Simulation summary

compound	system	method	remark	result
non-crystalline In–Ga–Zn oxide with [In]:[Ga]:[Zn] = 3:1:1	O atom (bonded to 4 In; 3.84 Å from the defect) at an O vacancy with one H 2.2 Å away (charge -1; as H on metal; the missing O was bonded to 2 In and 1 Zn; the metals nearest to the vacant site are In at 1.6 Å, Zn at 1.7 Å, In at 2.4 Å, Ga at 3.3 Å and In at 3.5 Å)	HSE06 on r2SCAN geometries	such values missed their lab check; a learned potential made the glass; it may ionize in a larger cell; metals trap two of the electrons, and in HSE06 such forms are almost never as stable as charge +1	C_Q (e²qQ/h) of ¹⁷O -2.07 MHz
non-crystalline In–Ga–Zn oxide with [In]:[Ga]:[Zn] = 3:2:1	O atom (bonded to 1 Ga and 3 Zn at 1.88 to 2.05 Å), defect-free quenched configuration #8	LAK on r2SCAN geometries	such values missed their lab check; a learned potential made the glass	C_Q (e²qQ/h) of ¹⁷O -2.11 MHz
amorphous ternary oxide containing indium and zinc in a mole ratio of 2 to 1	O atom (bonded to 2 In and 2 Zn; 3.63 Å from the defect) at interstitial H (charge -1; as a hydroxyl; nearest metals In at 2.4 Å, In at 2.5 Å, In at 2.6 Å, Zn at 2.6 Å and In at 2.9 Å)	HSE06 on r2SCAN geometries	such values missed their lab check; a learned potential made the glass; the structure isn't a minimum in HSE06; it may ionize in a larger cell; metals trap two of the electrons, and in HSE06 such forms are almost never as stable as charge +1; includes a lasting rearrangement of the glass	C_Q (e²qQ/h) of ¹⁷O -2.16 MHz
non-crystalline In–Ga–Zn oxide with [In]:[Ga]:[Zn] = 4:1:1	O atom (bonded to 3 In and 1 Zn; 3.64 Å from the defect) at an O vacancy (charge +2; the missing O was bonded to 4 In; nearest metals In at 2.2 Å, In at 2.5 Å, In at 2.5 Å, In at 2.6 Å and In at 3.1 Å)	LAK on r2SCAN geometries	such values missed their lab check; a learned potential made the glass	C_Q (e²qQ/h) of ¹⁷O -2.50 MHz
amorphous ternary oxide containing indium and gallium in a mole ratio of 1 to 1	O atom (bonded to 2 In and 2 Ga at 1.89 to 2.29 Å) (the lower in coupling of 2 such), defect-free quenched configuration #8	r2SCAN with semicore states	such values missed their lab check; a learned potential made the glass	C_Q (e²qQ/h) of ¹⁷O -2.44 MHz
amorphous ternary oxide containing gallium and zinc in a mole ratio of 1 to 1	O atom (bonded to 1 Ga and 3 Zn; to 1 Ga and 2 Zn without the defect; 3.83 Å from the defect) at an O vacancy holding one H (charge +1; as H on metal; the missing O was bonded to 2 Ga and 1 Zn; nearest metals Ga at 1.8 Å, Ga at 2.7 Å, Zn at 3.0 Å, Zn at 3.5 Å and Ga at 3.6 Å)	DFT (r2SCAN)	such values missed their lab check; a learned potential made the glass	C_Q (e²qQ/h) of ¹⁷O 3.26 MHz; electric-field-gradient (EFG) asymmetry η 0.24
amorphous In-Ga-Zn oxide (In:Ga:Zn = 1:2:1)	O atom (bonded to 2 In, 1 Ga and 1 Zn; 3.73 Å from the defect) at interstitial H (charge -1; as a hydroxyl; nearest metals Ga at 2.3 Å, Ga at 2.3 Å, Zn at 2.8 Å, Zn at 3.0 Å and In at 3.0 Å)	HSE06 on r2SCAN geometries	such values missed their lab check; a learned potential made the glass; metals trap two of the electrons, and in HSE06 such forms are almost never as stable as charge +1; includes a lasting rearrangement of the glass	C_Q (e²qQ/h) of ¹⁷O -3.49 MHz
amorphous In2O3 (a-In2O3)	O atom (bonded to 3 In at 2.07 to 2.11 Å) (the lower in coupling of 2 such), defect-free quenched configuration #7	LAK on r2SCAN geometries	such values missed their lab check; a learned potential made the glass	C_Q (e²qQ/h) of ¹⁷O 4.29 MHz
non-crystalline In–Ga–Zn oxide with [In]:[Ga]:[Zn] = 5:1:6	O atom (bonded to 3 In and 1 Zn; 3.90 Å from the defect) at an O vacancy (charge 0; the missing O was bonded to 4 Zn; nearest metals Zn at 1.6 Å, Zn at 1.6 Å, Zn at 1.7 Å, Zn at 2.1 Å and Ga at 3.5 Å)	HSE06 on r2SCAN geometries	such values missed their lab check; a learned potential made the glass; the sign means little, as η is near 1	C_Q (e²qQ/h) of ¹⁷O 1.84 MHz
amorphous In-Ga-Zn oxide (In:Ga:Zn = 2:1:3)	O atom (bonded to 1 In, 1 Ga and 2 Zn; 2.82 Å from the defect) at interstitial H (charge -1; as H on metal; nearest metals Zn at 1.7 Å, Zn at 1.7 Å, Zn at 2.5 Å, Zn at 2.7 Å and In at 3.0 Å)	LAK on r2SCAN geometries	such values missed their lab check; a learned potential made the glass; usually not the lowest form at this charge; includes a lasting rearrangement of the glass	C_Q (e²qQ/h) of ¹⁷O 1.72 MHz
amorphous ternary oxide containing indium and zinc in a mole ratio of 1 to 1	O atom (bonded to 2 In and 2 Zn; 3.85 Å from the defect) at an O vacancy holding one H (charge +1; as H on metal; the missing O was bonded to 1 In and 3 Zn; nearest metals In at 1.8 Å, Zn at 2.1 Å, Zn at 2.3 Å, Zn at 3.1 Å and Zn at 3.3 Å)	DFT (r2SCAN)	such values missed their lab check; a learned potential made the glass; includes a lasting rearrangement of the glass	C_Q (e²qQ/h) of ¹⁷O -1.77 MHz; electric-field-gradient (EFG) asymmetry η 0.56
amorphous ternary oxide containing indium and zinc in a mole ratio of 1 to 2	O atom (bonded to 1 In and 3 Zn; 3.47 Å from the defect) (the higher in coupling of 2 such) at an O vacancy with one H 4.2 Å away (charge -1; as H on metal; the missing O was bonded to 2 In and 2 Zn; the metals nearest to the vacant site are In at 1.6 Å, Zn at 2.0 Å, Zn at 2.5 Å, In at 3.1 Å and Zn at 3.3 Å)	DFT (r2SCAN)	such values missed their lab check; a learned potential made the glass; it may ionize in a larger cell; metals trap two of the electrons, and in HSE06 such forms are almost never as stable as charge +1	C_Q (e²qQ/h) of ¹⁷O -1.75 MHz; electric-field-gradient (EFG) asymmetry η 0.88
non-crystalline In–Ga–Zn oxide with [In]:[Ga]:[Zn] = 1:4:1	O atom (bonded to 3 Ga at 1.84 to 1.91 Å) (the 3rd highest in coupling of 3 such), defect-free quenched configuration #4	r2SCAN with semicore states	such values missed their lab check; a learned potential made the glass	C_Q (e²qQ/h) of ¹⁷O 3.96 MHz
amorphous ternary oxide containing indium and gallium in a mole ratio of 1 to 2	O atom (bonded to 1 In and 3 Ga; to 1 In and 2 Ga without the defect; 3.87 Å from the defect) at an O vacancy (charge 0; the missing O was bonded to 1 In and 2 Ga; nearest metals In at 1.6 Å, Ga at 1.7 Å, Ga at 2.4 Å, Ga at 3.2 Å and Ga at 3.7 Å)	HSE06 on r2SCAN geometries	such values missed their lab check; a learned potential made the glass	C_Q (e²qQ/h) of ¹⁷O 2.70 MHz
non-crystalline In–Ga–Zn oxide with [In]:[Ga]:[Zn] = 2:1:1	O atom (bonded to 2 In and 1 Zn; to 2 In and 2 Zn without the defect; 3.57 Å from the defect) at an O vacancy with one H 2.6 Å away (charge -1; as H on metal; the missing O was bonded to 2 In and 2 Zn; the metals nearest to the vacant site are Zn at 1.6 Å, In at 1.9 Å, In at 2.1 Å, Zn at 2.5 Å and Zn at 3.5 Å)	LAK on r2SCAN geometries	such values missed their lab check; a learned potential made the glass; metals trap two of the electrons, and in HSE06 such forms are almost never as stable as charge +1; the sign means little, as η is near 1	C_Q (e²qQ/h) of ¹⁷O -5.00 MHz
non-crystalline In–Ga–Zn oxide with [In]:[Ga]:[Zn] = 2:3:1	O atom (bonded to 3 Ga and 1 Zn; to 1 In and 3 Ga without the defect; 3.01 Å from the defect) at interstitial H (charge -1; as a hydroxyl; nearest metals Ga at 2.3 Å, Ga at 2.4 Å, In at 2.7 Å, In at 2.8 Å and In at 3.0 Å)	HSE06 on r2SCAN geometries	such values missed their lab check; a learned potential made the glass; metals trap two of the electrons, and in HSE06 such forms are almost never as stable as charge +1; includes a lasting rearrangement of the glass	C_Q (e²qQ/h) of ¹⁷O 2.13 MHz
amorphous ternary oxide containing indium and gallium in a mole ratio of 2 to 1	O atom (bonded to 3 In at 2.02 to 2.15 Å), defect-free quenched configuration #5	r2SCAN with semicore states	such values missed their lab check; a learned potential made the glass	C_Q (e²qQ/h) of ¹⁷O 5.04 MHz
non-crystalline In–Ga–Zn oxide with [In]:[Ga]:[Zn] = 1:1:4	O atom (bonded to 1 Ga and 2 Zn; 3.42 Å from the defect) at an O vacancy (charge +2; the missing O was bonded to 1 In, 1 Ga and 2 Zn; nearest metals Zn at 2.1 Å, Zn at 2.3 Å, Ga at 2.3 Å, In at 2.6 Å and Ga at 2.9 Å)	HSE06 on r2SCAN geometries	such values missed their lab check; a learned potential made the glass	C_Q (e²qQ/h) of ¹⁷O 4.83 MHz
amorphous Ga-Zn oxide (Ga:Zn = 2:1)	O atom (bonded to 2 Ga and 1 Zn; 2.59 Å from the defect) at an O vacancy with one H 2.5 Å away (charge -1; as H on metal; the missing O was bonded to 2 Ga and 2 Zn; the metals nearest to the vacant site are Zn at 1.6 Å, Ga at 2.1 Å, Ga at 2.2 Å, Zn at 2.4 Å and Ga at 3.6 Å)	HSE06 on r2SCAN geometries	such values missed their lab check; a learned potential made the glass; metals trap two of the electrons	C_Q (e²qQ/h) of ¹⁷O 5.27 MHz
non-crystalline In–Ga–Zn oxide with [In]:[Ga]:[Zn] = 4:2:3	O atom (bonded to 4 In; 3.74 Å from the defect) at an O vacancy with one H 3.4 Å away (charge -1; as H on metal; the missing O was bonded to 1 In, 1 Ga and 2 Zn; the metals nearest to the vacant site are In at 1.4 Å, In at 2.1 Å, In at 2.1 Å, Zn at 3.0 Å and Ga at 3.4 Å)	DFT (r2SCAN)	such values missed their lab check; a learned potential made the glass; metals trap two of the electrons, and in HSE06 such forms are almost never as stable as charge +1	C_Q (e²qQ/h) of ¹⁷O -1.78 MHz; electric-field-gradient (EFG) asymmetry η 0.85
non-crystalline In–Ga–Zn oxide with [In]:[Ga]:[Zn] = 2:1:2	O atom (bonded to 1 In, 1 Ga and 1 Zn; 2.68 Å from the defect) at an O vacancy holding two H (charge +2; as one H on metal and a hydroxyl; the missing O was bonded to 1 In, 1 Ga and 1 Zn; nearest metals Ga at 1.7 Å, In at 2.3 Å, Zn at 2.4 Å, In at 3.3 Å and Zn at 3.4 Å)	LAK on r2SCAN geometries	such values missed their lab check; a learned potential made the glass	C_Q (e²qQ/h) of ¹⁷O 5.32 MHz
amorphous ternary oxide containing gallium and zinc in a mole ratio of 5 to 1	O atom (neighbours Ga at 1.88 Å (which has 5 O), Ga at 1.93 Å (4 O), Ga at 1.94 Å (4 O); 2.35 Å from the defect) at interstitial H (charge -1; as H on metal; nearest metals Ga at 1.7 Å, Ga at 1.9 Å, Ga at 2.7 Å, Ga at 3.3 Å and Ga at 3.4 Å)	DFT (r2SCAN)	such values missed their lab check; a learned potential made the glass; usually not the lowest form at this charge	C_Q (e²qQ/h) of ¹⁷O 4.68 MHz; electric-field-gradient (EFG) asymmetry η 0.28
a-InGaZnO4 cooled at a rate of 3 × 10¹² K/s	O atom (bonded to 2 In and 1 Ga; 3.84 Å from the defect) at an O vacancy (charge +2; the missing O was bonded to 1 Ga and 2 Zn; nearest metals Zn at 2.1 Å, Ga at 2.1 Å, Zn at 2.9 Å, In at 2.9 Å and Ga at 3.1 Å)	LAK on r2SCAN geometries	such values missed their lab check; a learned potential made the glass; includes a lasting rearrangement of the glass	C_Q (e²qQ/h) of ¹⁷O 4.31 MHz
amorphous In-Ga-Zn oxide (In:Ga:Zn = 3:1:2)	O atom (of a hydroxyl; neighbours Zn at 1.89 Å (which has 4 O), Zn at 1.97 Å (5 O); H at 0.968 Å; 0.97 Å from the defect) at interstitial H (charge -1; as a hydroxyl; nearest metals Zn at 2.4 Å, Zn at 2.5 Å, Ga at 2.9 Å, Ga at 3.2 Å and In at 3.3 Å)	LAK on r2SCAN geometries	such values missed their lab check; a learned potential made the glass; it may ionize in a larger cell; metals trap two of the electrons, and in HSE06 such forms are almost never as stable as charge +1; includes a lasting rearrangement of the glass; the sign means little, as η is near 1	C_Q (e²qQ/h) of ¹⁷O -6.87 MHz; electric-field-gradient (EFG) asymmetry η 0.94